DFT results

Ta2NbVO10 [Pm, no. 6]; GGA-PBE; calculated band gap: 1.53 eV
CdHgS2 [P3m1, no. 156], -3.6% (10-10) biaxial strain; HSE06@PBE; calculated band gap: 1.09 eV